First-principles data

Q: What does HSE06 on r2SCAN geometries give for a Ga atom (bonded to 5 O at 1.86 to 2.00 Å) in amorphous InGaZnO4 (defect-free, quenched sample 5) (remark: such values missed their lab check; a learned potential made the glass)?
A: The ⁷¹Ga quadrupole coupling constant (C_Q) is 25.2 MHz.